DFT results

tetragonal ordered Zr0.25Ti0.75Zn (P4mm) by HISS -> density of states within about 0.2 eV of the Fermi level 0.646 states/eV per atom
cubic spinel zinc orthogermanate (Fd-3m) by PET-MAD-S 1.6 (machine-learned potential) -> mean lattice thermal conductivity at 300 K 11.52 W/(m K), mean lattice thermal conductivity at 300 K with a single isotope of each element 11.80 W/(m K)